DFT results

Within DFT (r2SCAN), Nb4B2SnS (Amm2) is found to have a unit-cell parameter a of 12.72 Å, a unit-cell parameter b of 3.333 Å, a cell length c of 5.785 Å, a ρ of 7.369 g cm⁻³, an average nearest-neighbor distance of 2.386 Å and an average bond length from S to its 6 closest atoms of 2.579 Å. Within DFT (r2SCAN), Br at the S position (BrS) in monoclinic Sc4NS (C2/m, #12) (site fraction 1/6) is found to have a unit-cell parameter a of 10.97 Å, a unit-cell parameter b of 3.373 Å, a cell length c of 6.118 Å, an avg. dopant–NN distance (6 neighbors) of 2.625 Å and a relative variation of the volume per atom of 0.970 %. Within DFT (r2SCAN), tetragonal Pt2IrZr (P4/mmm, #123) is found to have a unit-cell parameter a of 3.967 Å and a cell length c of 4.052 Å. eta-Mn3N2 (I4/mmm) was studied in DFT (r2SCAN), where its unit-cell parameter a equals 2.955 Å and its cell length c equals 12.07 Å. Experiment gives it a = 2.974, c = 12.126 Å (tetragonal). Within r2SCAN+D3(BJ), trigonal Pt2Nb2S7Br (P3m1, #156) (intermediate pair) is found to have a unit-cell parameter a of 7.010 Å, a cell length c of 11.13 Å and a shortest Br–Br distance of 4.872 Å. P at the O position (PO) (site 1 of 2) in orthorhombic strontium hafnium oxide (Pnma, #62) (site fraction 1/24) was studied in hybrid DFT (HSE06), where its unit-cell parameter a equals 5.783 Å, its unit-cell parameter b equals 8.470 Å, its cell length c equals 5.777 Å, its avg. dopant–NN distance (2 neighbors) equals 2.468 Å and its relative variation of the volume per atom equals 3.660 %. triclinic PbGa3Pt2Ba2 (P1, #1) was studied in DFT (r2SCAN), where its unit-cell parameter a equals 4.293 Å, its unit-cell parameter b equals 6.605 Å, its cell length c equals 7.487 Å, its ρ equals 8.940 g cm⁻³, its average nearest-neighbor distance equals 2.810 Å and its average bond length from Pb to its 6 closest atoms equals 2.959 Å. Within DFT (r2SCAN), Mg2CuGaSe4 (I-42m) is found to have a unit-cell parameter a of 5.778 Å and a cell length c of 11.51 Å. cubic AlAuScLi (F-43m, #216) was studied in DFT (r2SCAN), where its unit-cell parameter a equals 6.401 Å, its ρ equals 6.986 g cm⁻³, its average nearest-neighbor distance equals 2.772 Å and its minimum nearest-neighbour distance equals 2.772 Å. tetragonal Pt9Ti2Ge (P4/mmm, #123) was studied in DFT (r2SCAN), where its unit-cell parameter a equals 3.919 Å and its cell length c equals 11.82 Å. Within DFT (r2SCAN), O at the As position (OAs) in cubic IrAsTe (P2_13, #198) (site fraction 1/8) is found to have a unit-cell parameter a of 6.180 Å, an avg. dopant–NN distance (4 neighbors) of 2.499 Å and a relative variation of the volume per atom of -1.175 %. Ni at the Rh position (NiRh) in tetragonal Co2RhTa (P4/mmm, #123) (doped with 25% nickel) was studied in DFT (r2SCAN), where its unit-cell parameter a equals 3.705 Å, its cell length c equals 3.633 Å, its avg. dopant–NN distance (12 neighbors) equals 2.575 Å and its relative variation of the volume per atom equals -1.706 %. Within r2SCAN+D3(BJ), Se at the Te position (SeTe) in monoclinic Ga4TeS3 (Cm, #8) (site fraction 1/4) is found to have a unit-cell parameter a of 16.21 Å, a unit-cell parameter b of 3.698 Å, a cell length c of 6.376 Å, an avg. dopant–NN distance (3 neighbors) of 2.426 Å and a relative variation of the volume per atom of -1.557 %. cubic AlFeMnW (F-43m, #216) was studied in DFT (PBEsol), where its unit-cell parameter a equals 5.799 Å, its ρ equals 10.95 g cm⁻³, its average nearest-neighbor distance equals 2.511 Å and its minimum nearest-neighbour distance equals 2.511 Å. Within DFT (PBEsol), Gd at the Pa position (GdPa) in fluorite protactinium(IV) oxide (site fraction 1/8) is found to have a unit-cell parameter a of 5.393 Å, an avg. dopant–NN distance (8 neighbors) of 2.404 Å and a relative variation of the volume per atom of 0.054 %. Within DFT (r2SCAN), In at the Hg position (InHg) in orthorhombic ZnHgSSe (P222_1, #17) (site fraction 1/8) is found to have a unit-cell parameter a of 5.770 Å, a unit-cell parameter b of 5.883 Å, a cell length c of 5.771 Å, an avg. dopant–NN distance (4 neighbors) of 2.568 Å and a relative variation of the volume per atom of 1.168 %. Hg substituting for In (9-fold site) in Y3PtIn5 (P31m) (1 in 15) was studied in DFT (r2SCAN), where its unit-cell parameter a equals 7.475 Å, its cell length c equals 4.453 Å, its avg. dopant–NN distance (9 neighbors) equals 3.066 Å and its relative variation of the volume per atom equals -0.407 %. Within DFT (r2SCAN), Nb at the Ge position (NbGe) in rhombohedral La2MgGeO6 (R-3, #148) (site fraction 1/4) is found to have a unit-cell parameter a of 5.577 Å, a cell length c of 13.36 Å, an avg. dopant–NN distance (6 neighbors) of 2.025 Å and a relative variation of the volume per atom of 2.273 %. Within DFT (r2SCAN), P at the B position (PB) in hR24-tungsten triboride (R-3m, #166) (site fraction 1/24) is found to have a unit-cell parameter a of 5.246 Å, a cell length c of 9.456 Å, an avg. dopant–NN distance (3 neighbors) of 1.882 Å and a relative variation of the volume per atom of 2.629 %. monoclinic K2P2O5F2 (C2/c, #15) was studied in DFT (r2SCAN), where its unit-cell parameter a equals 12.63 Å, its unit-cell parameter b equals 7.541 Å and its cell length c equals 7.240 Å. Within DFT (r2SCAN), In at the Sn position (InSn) (site 2 of 2) in tetragonal Sn2HgMgP4 (I-4, #82) (site fraction 1/8) is found to have a unit-cell parameter a of 5.885 Å, a cell length c of 11.65 Å, an avg. dopant–NN distance (4 neighbors) of 2.546 Å and a relative variation of the volume per atom of 0.009 %. Within DFT (r2SCAN), Sr at the Rh position (SrRh) in L12 Rh3Ti (site fraction 1/24) is found to have a unit-cell parameter a of 3.863 Å, an avg. dopant–NN distance (12 neighbors) of 2.870 Å and a relative variation of the volume per atom of 3.360 %. YCoBN (P4/nmm) was studied in DFT (r2SCAN), where its unit-cell parameter a equals 3.464 Å and its cell length c equals 7.460 Å. Within DFT (PBEsol), tetragonal Cu2PtCo (P4mm, #99) is found to have a unit-cell parameter a of 2.662 Å, a cell length c of 6.865 Å, a ρ of 13.01 g cm⁻³, an average nearest-neighbor distance of 2.507 Å and a minimum nearest-neighbour distance of 2.483 Å.